Calculated properties

Formula & Symmetry & Theory & Result \\
\hline
silicon(IV) oxide & Pna2$_{1}$, #33 & r²SCAN & electrons per atom (filled shells, Si 3p) 0.9; band centre from the valence band top (filled shells, Si 3p) -4.51 eV; electrons per atom (filled shells, O 2p) 5.2; band centre from the valence band top (filled shells, O 2p) -2.62 eV \\
Y$_{2}$Ga & Pmmn, #59 & r²SCAN & electrons per atom (filled shells, Y 4d) 2.0; band centre from the Fermi level (filled shells, Y 4d) -1.45 eV; electrons per atom (filled shells, Ga 4s) 1.2; band centre from the Fermi level (filled shells, Ga 4s) -6.16 eV; electrons per atom (filled shells, Ga 4p) 2.5; band centre from the Fermi level (filled shells, Ga 4p) -1.63 eV \\
UPa2K2Te6 & No. 12 & r2SCAN+rVV10 & electrons per atom (filled shells, U 5f) 3.1; band centre from the Fermi level (filled shells, U 5f) -0.88 eV; electrons per atom (filled shells, Te 5s) 1.7; band centre from the Fermi level (filled shells, Te 5s) -11.40 eV; electrons per atom (filled shells, Te 5p) 4.5; band centre from the Fermi level (filled shells, Te 5p) -3.02 eV \\
Na$_{2}$Cr$_{2}$SnS$_{6}$ & C2/m, #12 & r²SCAN & electrons per atom (filled shells, Cr 3d) 4.7; band centre from the valence band top (filled shells, Cr 3d) -1.63 eV; electrons per atom (filled shells, Sn 5s) 1.2; band centre from the valence band top (filled shells, Sn 5s) -7.70 eV; electrons per atom (filled shells, Sn 5p) 2.0; electrons per atom (filled shells, S 3p) 4.8 \\
(O$_{2}$)AuF$_{6}$ & P$\bar{1}$, #2 & r2SCAN+rVV10 & electrons per atom (filled shells, Au 5d) 7.9; band centre from the valence band top (filled shells, Au 5d) -5.27 eV; electrons per atom (filled shells, O 2p) 3.3; band centre from the valence band top (filled shells, O 2p) -7.23 eV; electrons per atom (filled shells, F 2p) 5.5; band centre from the valence band top (filled shells, F 2p) -2.23 eV \\
Bi$_{2}$P$_{4}$O$_{13}$ & C2/c, #15 & r²SCAN & electrons per atom (filled shells, O 2p) 5.0; band centre from the valence band top (filled shells, O 2p) -2.87 eV \\
Sb$_{2}$OF$_{8}$ & C2/m, #12 & r2SCAN+rVV10 & electrons per atom (filled shells, F 2p) 5.5; band centre from the valence band top (filled shells, F 2p) -3.16 eV \\
Bi2InS4Cl & C2/m & r2SCAN+rVV10 & electrons per atom (filled shells, Bi 6s) 1.9; band centre from the valence band top (filled shells, Bi 6s) -9.53 eV; electrons per atom (filled shells, Bi 6p) 2.1; electrons per atom (filled shells, In 5s) 0.9; band centre from the valence band top (filled shells, In 5s) -5.88 eV; electrons per atom (filled shells, In 5p) 1.6 \\
Y3Ru2Sn3 & C2/m & r²SCAN & electrons per atom (filled shells, Y 4d) 2.0; band centre from the Fermi level (filled shells, Y 4d) -2.32 eV; electrons per atom (filled shells, Ru 4d) 7.6; band centre from the Fermi level (filled shells, Ru 4d) -2.05 eV; electrons per atom (filled shells, Sn 5s) 1.4; band centre from the Fermi level (filled shells, Sn 5s) -7.68 eV \\
Mg$_{5}$MnSb$_{4}$ & P3m1, #156 & r2SCAN+rVV10 & electrons per atom (filled shells, Mn 3d) 5.4; band centre from the valence band top (filled shells, Mn 3d) -3.46 eV; electrons per atom (filled shells, Sb 5s) 1.8; band centre from the valence band top (filled shells, Sb 5s) -9.34 eV; electrons per atom (filled shells, Sb 5p) 4.8; band centre from the valence band top (filled shells, Sb 5p) -2.40 eV \\
Ba2DyNbO6 & Fm-3m & r²SCAN & electrons per atom (filled shells, Ba 5p) 5.9; band centre from the valence band top (filled shells, Ba 5p) -10.82 eV; electrons per atom (filled shells, Dy 5d) 1.4; band centre from the valence band top (filled shells, Dy 5d) -2.39 eV; electrons per atom (filled shells, Nb 4d) 2.6; band centre from the valence band top (filled shells, Nb 4d) -3.21 eV \\
NbV$_{5}$(PO$_{4}$)$_{6}$ & P1, #1 & r2SCAN+U & electrons per atom (filled shells, Nb 4d) 2.5; band centre from the valence band top (filled shells, Nb 4d) -7.11 eV; electrons per atom (filled shells, V 3d) 3.2; band centre from the valence band top (filled shells, V 3d) -2.02 eV; electrons per atom (filled shells, P 3p) 1.0; band centre from the valence band top (filled shells, P 3p) -7.44 eV \\
CsHgPuS$_{3}$ & Cmcm, #63 & r2SCAN+rVV10 & electrons per atom (filled shells, Cs 5p) 6.0; band centre from the valence band top (filled shells, Cs 5p) -9.05 eV; electrons per atom (filled shells, Hg 5d) 9.9; band centre from the valence band top (filled shells, Hg 5d) -7.81 eV; electrons per atom (filled shells, Pu 6d) 2.1; electrons per atom (filled shells, Pu 5f) 5.4 \\
La$_{3}$Au$_{4}$Si$_{4}$ & Immm, #71 & r²SCAN & electrons per atom (filled shells, Si 3p) 3.1; band centre from the Fermi level (filled shells, Si 3p) -3.05 eV \\
C$_{24}$H$_{12}$F$_{8}$I$_{2}$N$_{6}$O$_{2}$ & P$\bar{1}$, #2 & r2SCAN+rVV10 & electrons per atom (filled shells, N 2p) 3.3; band centre from the valence band top (filled shells, N 2p) -4.28 eV; electrons per atom (filled shells, I 5p) 4.8; band centre from the valence band top (filled shells, I 5p) -1.52 eV; electrons per atom (filled shells, F 2p) 5.2; band centre from the valence band top (filled shells, F 2p) -6.36 eV \\
BaYVO$_{4}$ & Pnma, #62 & r2SCAN+U & electrons per atom (filled shells, Ba 5p) 5.9; band centre from the valence band top (filled shells, Ba 5p) -12.66 eV; electrons per atom (filled shells, Y 4d) 1.2; band centre from the valence band top (filled shells, Y 4d) -4.32 eV; electrons per atom (filled shells, V 3d) 3.2; band centre from the valence band top (filled shells, V 3d) -2.50 eV \\
Na$_{6}$MnO$_{4}$ & P6$_{3}$mc, #186 & r2SCAN+U & electrons per atom (filled shells, Mn 3d) 5.3; band centre from the valence band top (filled shells, Mn 3d) -2.34 eV; electrons per atom (filled shells, O 2p) 5.4; band centre from the valence band top (filled shells, O 2p) -2.34 eV \\
SrPd$_{3}$Sb$_{2}$ & C2/m, #12 & r²SCAN & electrons per atom (filled shells, Pd 4d) 9.4; band centre from the Fermi level (filled shells, Pd 4d) -3.04 eV; electrons per atom (filled shells, Sb 5s) 1.6; band centre from the Fermi level (filled shells, Sb 5s) -9.87 eV; electrons per atom (filled shells, Sb 5p) 3.7; band centre from the Fermi level (filled shells, Sb 5p) -3.38 eV \\
C$_{13}$H$_{13}$IO$_{4}$S & P$\bar{1}$, #2 & r2SCAN+rVV10 & electrons per atom (filled shells, S 3p) 2.8; band centre from the valence band top (filled shells, S 3p) -4.96 eV; electrons per atom (filled shells, I 5p) 5.0; band centre from the valence band top (filled shells, I 5p) -1.64 eV \\
YZnIn & P6$_{3}$mc, #186 & r²SCAN & electrons per atom (filled shells, Y 4d) 2.3; band centre from the Fermi level (filled shells, Y 4d) -2.14 eV; electrons per atom (filled shells, Zn 3d) 9.9; band centre from the Fermi level (filled shells, Zn 3d) -7.48 eV; electrons per atom (filled shells, In 5s) 1.3; band centre from the Fermi level (filled shells, In 5s) -6.07 eV \\
YSc2ZrSb2 & I4mm & r²SCAN & electrons per atom (filled shells, Y 4d) 2.3; band centre from the Fermi level (filled shells, Y 4d) -2.07 eV; electrons per atom (filled shells, Sc 3d) 2.0; band centre from the Fermi level (filled shells, Sc 3d) -1.35 eV; electrons per atom (filled shells, Zr 4d) 3.1; band centre from the Fermi level (filled shells, Zr 4d) -1.61 eV \\
MgNb$_{2}$Se$_{4}$ & C2/m, #12 & r²SCAN & electrons per atom (filled shells, Nb 4d) 4.1; band centre from the Fermi level (filled shells, Nb 4d) -2.61 eV; electrons per atom (filled shells, Se 4p) 4.6; band centre from the Fermi level (filled shells, Se 4p) -3.50 eV \\
NiPd$_{3}$Sb$_{2}$ & Cmc2$_{1}$, #36 & r²SCAN & electrons per atom (filled shells, Ni 3d) 9.0; band centre from the Fermi level (filled shells, Ni 3d) -1.78 eV; electrons per atom (filled shells, Pd 4d) 9.4; band centre from the Fermi level (filled shells, Pd 4d) -3.24 eV; electrons per atom (filled shells, Sb 5s) 1.6; band centre from the Fermi level (filled shells, Sb 5s) -10.28 eV \\
La$_{2}$Ir$_{4}$Ga$_{3}$Sb & P$\bar{4}$m2, #115 & r²SCAN & electrons per atom (filled shells, Sb 5p) 3.1; band centre from the Fermi level (filled shells, Sb 5p) -4.30 eV \\